We ran GGA-PBE on MnP-type FeAs ([001], [100] shear strain component = +1.2%) (remark: doubtful) and found that its mean density of states in a window of roughly ±0.2 eV centred on E$_{F}$ is 0.288 states/eV per atom.